Computed values

Crystal, Symmetry, System, Functional, Remark, Result
Na3TeF, Pm-3m, +1.2% uniaxial strain along [111], PBEsol, -, static k value 10.8
AuFeI4, I-4, -, rev-vdW-DF2, not the ground state; doubtful: it includes the strain energy of another functional's geometry, ΔHf -0.34 eV/atom
LuScAs2O8, I-4m2, +4.5% shear strain between [001] and [100], r²SCAN, -, calculated VBM–CBM gap 4.63 eV
Zr3BC3, P4/mmm, -, PET-OMAD-S (machine-learned potential), -, volume 12.0 A^3/atom
Au2SnGeAs2, P1, -, rev-vdW-DF2, doubtful: it includes the strain energy of another functional's geometry, enthalpy of mixing ΔH_mix from the C2 end members AuSnAs and AuGeAs 12.86 meV atom⁻¹
CaCu4Zn2, I4/mmm, -, HSE06, -, calculated VBM–CBM gap 0.00 eV
TiAuAl, P-6m2, -, LDA, -, density of states N(E) averaged over approximately EF ± 0.2 eV 0.804 states/eV per atom; mean Fermi velocity ⟨vF⟩ 3.031 10⁵ m/s; structural energy difference relative to the F-43m form -22.93 meV atom⁻¹
ZrNiGe2, P4/nmm, -, r²SCAN, -, calculated VBM–CBM gap 0.00 eV